Calculated properties

Cu(acac)2 adsorbed on α-cristobalite SiO2(101) with 4.9 single silanols per nm², adsorbed without dissociation, 0.61/nm² by r²SCAN+rVV10 -> deformation energy of the surface 0.40 eV, adsorbate distortion energy 0.08 eV, interaction term of the adsorption energy, with adsorbate and surface in their deformed geometries -2.09 eV, nonlocal dispersion contribution to the adsorption energy -0.65 eV
SiH3(NEt2) adsorbed on amorphous HfO2 with 6.7 OH per nm², adsorbed without dissociation, 0.84/nm² by r²SCAN+rVV10 (remark: one small patch, and a learned potential made the glass) -> deformation energy of the surface 0.28 eV, adsorbate distortion energy 0.23 eV, interaction term of the adsorption energy, with adsorbate and surface in their deformed geometries -1.64 eV, nonlocal dispersion contribution to the adsorption energy -0.67 eV
HexSH adsorbed on Ru(0001), with a full layer of H in fcc hollows, coverage 0.99 per nm², intact by r²SCAN+rVV10 -> deformation energy of the surface 0.00 eV, adsorbate distortion energy 0.01 eV, interaction term of the adsorption energy, with adsorbate and surface in their deformed geometries -0.77 eV, nonlocal dispersion contribution to the adsorption energy -0.60 eV
bis(N,N'-diisopropylacetamidinato)magnesium adsorbed on hydroxylated α-Al2O3(0001), with 15.3 bridging OH per nm², adsorbed without dissociation, 0.73/nm² by r²SCAN+rVV10 -> deformation energy of the surface 0.30 eV, adsorbate distortion energy 1.43 eV, interaction term of the adsorption energy, with adsorbate and surface in their deformed geometries -3.30 eV, nonlocal dispersion contribution to the adsorption energy -1.26 eV
Mo(NMe2)4 adsorbed on TiN(111), with a full layer of O in the places of the next N, and H on one O in three, adsorbed without dissociation, 1.08/nm² by r²SCAN+rVV10 (remark: an idealized termination; at best metastable, as a reacted form is lower in r2SCAN+rVV10) -> deformation energy of the surface 0.08 eV, adsorbate distortion energy 0.20 eV, interaction term of the adsorption energy, with adsorbate and surface in their deformed geometries -1.38 eV, nonlocal dispersion contribution to the adsorption energy -0.71 eV
CH$_{4}$ adsorbed on bare rutile-phase TiO$_{2}$(110), adsorbed without dissociation, 0.87/nm² by r²SCAN+rVV10 -> deformation energy of the surface 0.02 eV, adsorbate distortion energy 0.02 eV, interaction term of the adsorption energy, with adsorbate and surface in their deformed geometries -0.34 eV, nonlocal dispersion contribution to the adsorption energy -0.15 eV, zero-point vibrational energy difference upon adsorption 0.04 eV, top harmonic vibrational wavenumber of the adsorbate 3150 cm-1
Si(100)-(2×1) with one H on each dimer atom and adsorbed SiF$_{2}$, adsorbed without dissociation, 0.85/nm² by r²SCAN+rVV10 (remark: at best metastable, as a reacted form is lower in r2SCAN+rVV10) -> deformation energy of the surface 0.05 eV, adsorbate distortion energy 0.01 eV, interaction term of the adsorption energy, with adsorbate and surface in their deformed geometries -0.47 eV, nonlocal dispersion contribution to the adsorption energy -0.22 eV, zero-point vibrational energy difference upon adsorption 0.03 eV, top harmonic vibrational wavenumber of the adsorbate 841 cm-1
atomic F adsorbed on bare monoclinic ZrO2(001), coverage 0.93 per nm² by r²SCAN+rVV10 (remark: the surface is metastable, as it has a lower form; a bond of the surface opens) -> deformation energy of the surface 2.18 eV, interaction term of the adsorption energy, with adsorbate and surface in their deformed geometries -5.92 eV, nonlocal dispersion contribution to the adsorption energy -0.10 eV, zero-point vibrational energy difference upon adsorption 0.05 eV, top harmonic vibrational wavenumber of the adsorbate 509 cm-1